Simulation summary

ErRh3Si2 (Imma) was studied in r2SCAN meta-GGA, where its Er 5d orbital occupancy per atom equals 1.9, its occupied Er 5d band centre relative to E_F equals -2.98 eV, its Rh 4d orbital occupancy per atom equals 8.4, its occupied Rh 4d band centre relative to E_F equals -3.17 eV, its Si 3p orbital occupancy per atom equals 2.7 and its occupied Si 3p band centre relative to E_F equals -4.40 eV.

Within r2SCAN meta-GGA, Mg5Pd3Ag (P6_3/mcm) is found to have an unscreened free-carrier plasma energy ħω_p of 6.48 eV, a minimum principal-axis bare plasma energy ħω_p,min of 6.17 eV, a ħω of the lowest plasmon of 7.59 eV, a LSPR quality factor −ε′/ε″ (λ = 633 nm) of 2.2, a solar absorptance of an opaque sample of 19 % and a T_vis of a 10 nm film of 47 %.

Within r2SCAN meta-GGA, LiPd4HgP (P4/mmm) is found to have an interband imaginary permittivity ε″ at 0.5 eV of 70, an interband imaginary permittivity ε″ at 0.75 eV of 47, an interband imaginary permittivity ε″ at 1 eV of 33, an interband imaginary permittivity ε″ at 1.25 eV of 23, an interband imaginary permittivity ε″ at 1.5 eV of 23 and an interband imaginary permittivity ε″ at 2 eV of 18.

La2TeO6 (P212121) was studied in r2SCAN meta-GGA, where its hole eff. mass (b direction) equals 8.0 m_0, its effective hole mass parallel to a equals 8.7 m_0 and its m*_h,∥c equals 11 m_0.